Computed values

With rev-vdW-DF2, we obtain for CHC(O)CO adsorbed on Cu(111) a net Bader charge of the adsorbate of -0.67 e, a work function change upon adsorption at one adsorbate per 0.9 nm² of 0.83 eV and an upper end of the adsorbate's harmonic vibrational spectrum of 2842 cm-1.
With B2GP-PLYP-D3(BJ)//ωB97X-D3(BJ), we obtain for the gas-phase dissociative electron attachment e⁻ + PH2(SMe) → PH2 + SMe⁻ (remark: not checked against measurements) a thermochemical threshold Eth(0 K) of 0.92 eV.
With HSE06-D3//r2SCAN+rVV10, we obtain for AlMe3 adsorbed on hydroxylated wurtzite ZnO(0001), with 5.6 bridging OH per nm² (coverage 0.92 per nm², intact) (remark: not checked against measurements; partly dissociated, with a bond stretched by over 18%; the slab has an unscreened polarization field; counts from the monomer, though the vapour can be largely dimers; at best metastable, as a reacted form is lower in r2SCAN+rVV10; a bond of the surface opens) an adsorbate binding energy Eb (more negative = stronger binding) of -2.34 eV.
Calculations on Ge–Si bond oxidation in Ge(OH)₃-SiH₃ (SiGe cluster model) by aqueous H₂O₂ (3 additional explicit water molecules, 1 M etchant, stepwise oxidation) with ωB97M-V/C-PCM//B3LYP-D4 (remark: this method missed its lab check; ωB97M-V's barriers for Ge and SiGe are far above those from measured etch rates) yield an activation free energy at 25 °C (largest rise from the reactants or any earlier minimum) of 103.7 kJ/mol and a decadic logarithm of the Eyring–Polanyi rate per bond in s⁻¹ at 25 °C with etchant at 1 mol dm⁻³ of -5.4.
Calculations on the gas-phase dissociative ionization e⁻ + HOF → OF⁺ + H + 2 e⁻ with CCSD(T)//ωB97X-D3(BJ) (remark: not checked against measurements) yield a thermochemical threshold Eth(0 K) of 16.91 eV.
Calculations on pyridine adsorbed on Si0.5Ge0.5(100)-(2×1), with one Cl on each dimer atom (coverage 0.82 per nm², intact) with r2SCAN+rVV10 (remark: one random arrangement of the alloy; a bond of the surface opens) yield a shortest N_ads–Ge_surf bond distance of 2.00 angstrom, a maximum adsorption-induced C–C bond length change of -0.012 angstrom and a maximum adsorption-induced C–N bond length change of 0.012 angstrom.
With r2SCAN+rVV10, we obtain for polar orthorhombic (Pca21) Hf0.5Zr0.5O2 with Ti on 6.25% of the cation sites ((001) film at -1% biaxial strain, one quasi-random Hf15Zr15Ti2O64 cell, uniform polarization reversal with the polar and spacer layers swapping roles) an average anion displacement during polarization switching, measured against the cations of 0.588 angstrom and a mean effective charge of an anion over its switching displacement of -2.00 e.
Calculations on a substrate-free HfO₂ film with a thickness of 6 cation layers, cut parallel to the (001) plane of the polar Pca21 crystal (polar axis: c, biaxial strain: +1.5%, adsorbates per 27 Å² cell: 1 OH⁻ (positive face) + 1 H⁺ (negative face)) with r2SCAN+rVV10 (remark: not checked against measurements) yield an ECN of cation layer 1 from the P+ surface of 5.5, an ECN of cation layer 2 from the P+ surface of 6.8, an ECN of cation layer 3 from the P+ surface of 6.8, an ECN of cation layer 4 from the P+ surface of 6.8, an ECN of cation layer 5 from the P+ surface of 6.6 and an ECN of cation layer 6 from the P+ surface of 5.7.
With rev-vdW-DF2, we obtain for Ge replacing one Sn atom in isolated 1L puckered SnSe (remark: not checked against measurements) a formation energy when neutral (from diamond-structure Ge and α-Sn) of 0.42 eV.
With HSE06-D3//r2SCAN+rVV10, we obtain for CH₄ on the fully Si–CH₃ terminated Si(111) surface (undissociated, 0.87 molecules/nm²) (remark: not checked against measurements) an adsorbate binding energy Eb (more negative = stronger binding) of -0.11 eV.
Calculations on the reaction SiHCl2* → SiHCl* + Cl* on Mo(321) with RPBE//rev-vdW-DF2 yield an activation barrier relative to the adsorbed reactant of 0.05 eV.
Calculations on an O atom (bonded to 1 In and 3 Zn; 3.25 Å from the defect) at interstitial H (charge -1; as a hydroxyl; nearest metals Ga at 2.4 Å, Zn at 2.4 Å, Zn at 2.6 Å, Zn at 2.7 Å and Zn at 2.9 Å) in amorphous InGaZnO_x (In/Ga/Zn molar ratio 2/1/2) with LAK on r2SCAN geometries (remark: such values missed their lab check; a learned potential made the glass; metals trap two of the electrons, and in HSE06 such forms are almost never as stable as charge +1; includes a lasting rearrangement of the glass) yield a ¹⁷O NMR quadrupolar coupling parameter C_Q of 3.91 MHz.